Within r2SCAN meta-GGA, the point defect Mo_{Si} in TiSi2 (space group Cmcm) (most stable of the symmetry-inequivalent sites) (remark: not checked against measurements) is found to have a solution energy of Mo relative to bulk Mo and bulk Si of 1.30 eV.
Sc_{Hf}–N_{O} in baddeleyite-type HfO2 (lowest-energy configuration for each charge state) was studied in r2SCAN meta-GGA (remark: the pair may not be bound; not checked against measurements), where its Ω_rel for q = -2 with E_F at the valence-band maximum equals 5.5 Å^3, its ΔV_rel (q = -2, E_F = E_C) equals 3.8 Å^3, its formation energy shift per percent of tensile biaxial (001) strain, q = -2, at E_F = E_V equals -95 meV/% and its dE^f/dε under [100] uniaxial tension, charge state -2, E_F = E_V equals -110 meV/%.
the reaction Co(Me-amd)2* + H* → Co(Me-amd)* + HMe-amd* on Si-terminated CoSi2(111) precovered with 8.1 H per nm² (1.49 nm² cell, HMe-amd: N,N'-dimethylacetamidine, Me-amd: N,N'-dimethylacetamidinate) was studied in RPBE//rev-vdW-DF2 (remark: the layer has a lower arrangement that the search missed; the clean surface's cell may differ in width), where its change in apparent activation energy relative to the clean surface, both measured from the gas phase equals 0.47 eV.
the reaction Ta(NH2)Cp(CO)3* → TaCp(CO)3* + NH2* on N-terminated ε-TaN(10-11) was studied in r2SCAN+rVV10//rev-vdW-DF2 (remark: this method puts whole depositions too far uphill), where its energy of reaction with all species adsorbed separately equals -1.81 eV.
the elementary step (CH3)2NNH2* → N(CH3)2* + NH2* on Mo(110) at an O precoverage of 10.7 nm⁻² (supercell area of 1.12 nm²) was studied in rev-vdW-DF2 (remark: this method missed its lab check on clean surfaces' barriers; the layer rearranges into a higher form than its reference, and a lower one may exist; the layer has a lower arrangement that the search missed), where its activation barrier relative to the adsorbed reactant equals 0.74 eV.
A freestanding 1.32-nm-diameter nanowire oriented along the [111] direction of CoSi (space group P213) (wire stoichiometry Co49Si49, 98 atoms in the 1D unit cell, temperature 300 K, axial current flow) was studied in PBEsol on rescaled r2SCAN geometries (remark: not checked against measurements), where its ballistic conductance at E − E_F = -0.2 eV equals 4.18 G₀, its ballistic conductance at E − E_F = -0.1 eV equals 4.18 G₀, its ballistic conductance at E − E_F = +0.1 eV equals 3.48 G₀ and its ballistic conductance at E − E_F = +0.2 eV equals 3.29 G₀.
Within HSE06 hybrid DFT, the point defect Os_{Al} in alpha-Al2O3 (charge -2, spin 1/2, about C1 symmetry, nucleus: O with 3 Al at 1.74 to 1.89 Å and 1 Os at 2.39 Å, 2.39 Å from the atom with the most spin) (remark: this charge is never the stable one) is found to have a spin-up minus spin-down p occupation in the atom's PAW sphere of 0.097 electrons.
Within HSE06 hybrid DFT, a vanadium dopant on a silicon site next to a gallium dopant on a silicon site in 4H-SiC (4H polytype, charge -1, spin 1/2, on the hexagonal site of Si and the quasi-cubic site of Si, about Cs symmetry, nucleus: V with 4 C at 1.92 to 1.98 Å, part of the defect and with the most spin) is found to have a local spin population from Voronoi analysis of 1.021 electrons, an atomic s spin population ρ_s (PAW sphere) of 0.009 electrons, a spin-up minus spin-down p occupation in the atom's PAW sphere of 0.001 electrons and a d-orbital spin population in the atom's PAW sphere of 0.995 electrons.
Pt/Nb(110), single adatom at a close-packed step was studied in DFT (PBEsol), where its distance to the nearest Nb atom at the step's foot equals 2.51 Å, its q_Bader at the step foot equals -1.14 e and its magnitude of the Hirshfeld-partitioned spin moment at the step foot equals 0.00 μB.
Within r2SCAN on HSE06 geometries, N_{As}–Ga_{As} in cubic GaAs (charge +1, spin 1/2, about C1 symmetry, nucleus: As with 4 Ga at 2.44 to 2.46 Å, 4.06 Å from the atom with the most spin) is found to have a local spin population from Voronoi analysis of 0.036 electrons.
Pt_Ti in a-TiB2 (averaged over the different sites) was studied in r2SCAN meta-GGA (remark: not checked against measurements; a learned potential made the glass; some hops differ from the host atom's; sites were chosen for an easy hop of the host's atom), where its vacancy binding energy, E_b, with a neighbouring Ti vacancy (positive if attractive) equals 0.10 eV and its vacancy-assisted diffusion activation energy measured from the Ti self-diffusion value (difference of migration barriers, less the binding to the vacancy) equals -0.94 eV.
Within rev-vdW-DF2, the reaction H2O2* → 2 OH* on Ir(111) precovered with 1.9 (MeCp) per nm² (1.61 nm² cell) (remark: this method missed its lab check on clean surfaces' barriers; no saddle was found on the path; the clean surface's cell may differ in width) is found to have a change in energy of the proposed path's highest point on going from the clean to the covered surface, both measured from the gas of -0.11 eV.
An O atom (neighbours Ga at 1.87 Å (which has 4 O), Zn at 1.97 Å (4 O), Ga at 2.05 Å (4 O), Zn at 2.12 Å (4 O); 2.38 Å from the defect) at an O vacancy with one H 2.3 Å away (charge -1; as H on metal; the missing O was bonded to 2 In and 2 Zn; the metals nearest to the vacant site are Zn at 1.6 Å, In at 1.8 Å, Zn at 1.9 Å, In at 2.3 Å and Ga at 3.4 Å) in amorphous InGaZnO4 (cooled at 270 K/ps) was studied in LAK on r2SCAN geometries (remark: such values missed their lab check; a learned potential made the glass; it may ionize in a larger cell; metals trap two of the electrons, and in HSE06 such forms are almost never as stable as charge +1; the sign means little, as η is near 1), where its electric quadrupole coupling constant C_Q of the O-17 nucleus equals 3.38 MHz and its electric field gradient asymmetry parameter equals 0.97.
The point defect Ru_{i} in WO3 (space group P21/c) was studied in r2SCAN with HSE06 band edges (remark: a lower state may be missing; an unsure finite-size correction), where its ZPL (h⁺ capture at q = +4) equals 1.68 eV, its reorganization energy for hole capture by the q = +4 defect equals 0.88 eV, its average phonon energy for hole capture in charge state +4 equals 65 meV, its lower bound to the Huang-Rhys S factor for hole capture at a centre in charge state +4 equals 13.5, its classical nonradiative hole-trapping barrier (defect charge +4 before capture) equals 0.18 eV and its full width at half maximum of the emission band at room temperature for hole capture at charge +4 equals 0.61 eV.
Within LAK on r2SCAN geometries, an O atom (neighbours Ga at 1.88 Å (which has 4 O), Ga at 1.96 Å (6 O), Ga at 2.12 Å (4 O), In at 2.24 Å (6 O); 2.52 Å from the defect) at an O vacancy holding two H (charge 0; as two H on metals; the missing O was bonded to 3 Ga; nearest metals Ga at 1.9 Å, Ga at 2.3 Å, Ga at 2.4 Å, Ga at 2.9 Å and Ga at 3.0 Å) in amorphous indium gallium oxide with an atomic In:Ga ratio of 1:2 (remark: such values missed their lab check; a learned potential made the glass; the sign means little, as η is near 1) is found to have an electric quadrupole coupling constant C_Q of the O-17 nucleus of -2.21 MHz and an electric field gradient asymmetry parameter of 0.99.
Within r2SCAN with semicore states, an O atom (bonded to 1 Ga and 3 Zn at 1.83 to 2.05 Å) in amorphous In-Ga-Zn oxide (In:Ga:Zn = 1:1:2) (defect-free, quenched sample 7) (remark: such values missed their lab check; a learned potential made the glass) is found to have an electric quadrupole coupling constant C_Q of the O-17 nucleus of -1.90 MHz.
polar o-phase (Pca21) Hf0.5Zr0.5O2 containing uncompensated O vacancies at a site concentration of 3.12% ((111) film, in-plane biaxial strain 0%, a single quasi-random Hf16Zr16O62 configuration, best (lowest) unconstrained path found for reversing P in 32 f.u.) was studied in DFT-LDA (remark: not checked against measurements; a path that begins at a vacancy wasn't tried), where its ferroelectric switching barrier equals 51.7 meV per formula unit.
the formation of SiF3(OSiF3) and H2O from SiF3(SiF3) and H2O2 in aqueous solution (1 molar in pure water, molecules treated as undissociated, explicit solvent omitted) was studied in ωB97M-V/C-PCM//B3LYP-D4 (remark: checked against only a few measurements), where its ΔG of reaction (25 °C) equals -585.2 kJ mol⁻¹.
the gas-phase reaction Ti(NH2)2Cl2 + NH3 → Ti(NH2)3Cl + HCl was studied in transition-state theory with Eckart tunneling on ωB97M-V//ωB97X-D3(BJ) (remark: this method missed its lab check on rates), where its log10 k at 100 °C (high-pressure limit, k in cm³ molecule⁻¹ s⁻¹) equals -21.7, its log10 k at 200 °C (high-pressure limit, k in cm³ molecule⁻¹ s⁻¹) equals -19.9, its log10 k at 300 °C (high-pressure limit, k in cm³ molecule⁻¹ s⁻¹) equals -18.8 and its log10 k at 400 °C (high-pressure limit, k in cm³ molecule⁻¹ s⁻¹) equals -17.9.
Within ωB97X-D3(BJ), gaseous V(NtBu)H3 (name: (tert-butylimido)trihydridovanadium) is found to have a Hirshfeld partial charge on vanadium of 0.41 e, a NtBu Hirshfeld charge of -0.04 e and a net Hirshfeld charge on each monatomic H ligand of the central V of -0.12 e.
amorphous indium tin zinc oxide (In:Sn:Zn = 3:1:2 in atomic ratio) with interstitial hydrogen (Fermi energy at E_C, chemical potential set by ½H2) was studied in HISS (remark: a learned potential made the glass; the activation energy is too high, to judge by measurements on In-Ga-Zn oxides), where its σ over samples of min E_f + E_m (long-range), charge +1 equals 0.08 eV.
A Hf atom (bonded to 6 O at 2.03 to 2.22 Å; bonded to the added O; 0.6 Å into the amorphous HfO2 from the interface) at interstitial O (charge -2; 1.1 Å into the amorphous InGaZnO4 from the interface) in a stack of amorphous HfO2 on amorphous InGaZnO4 was studied in PBEsol ΔSCF on HSE06 geometries (remark: atoms' shifts narrowly missed their lab check; one small model of the interface; includes a wider rearrangement of the stack; atoms move off their sites; the frozen core made Hf's shifts 21% too large in test molecules), where its Hf 4f XPS peak shift toward higher binding energy from the average position inside the amorphous HfO2 before the defect is introduced equals -0.45 eV, its initial-state contribution to the Hf 4f core-level shift relative to the mean line position inside defect-free amorphous HfO2 equals -0.48 eV and its core-hole relaxation contribution to the Hf 4f chemical shift vs. the defect-free a-HfO2 interior average equals 0.03 eV.
Within G0W0@ωB97X-D3(BJ)//ωB97X-D3(BJ), gaseous ClO (name: chlorine monoxide) (remark: not checked against measurements) is found to have an ionization energy of occupied level 7, counted from the highest, degenerate levels grouped of 16.6 eV, an ionization energy of occupied level 8, counted from the highest, degenerate levels grouped of 17.1 eV, an ionization energy of occupied level 9, counted from the highest, degenerate levels grouped of 24.3 eV, an ionization energy of occupied level 10, counted from the highest, degenerate levels grouped of 25.3 eV, an ionization energy of occupied level 11, counted from the highest, degenerate levels grouped of 32.9 eV and an ionization energy of occupied level 12, counted from the highest, degenerate levels grouped of 34.1 eV.
The etch step *WO + *Cl → WOCl(g) (the W is an adatom, and takes Cl from the terrace) on W(110) with 0.9×10¹⁴ Cl/cm² on its terrace (1.13 nm² supercell) was studied in r2SCAN+rVV10 (remark: not checked against measurements; a higher saddle may lie on the way; the saddle may be that of another motion), where its E_a equals 0.23 eV and its reverse barrier from the adsorbed products equals 0.80 eV.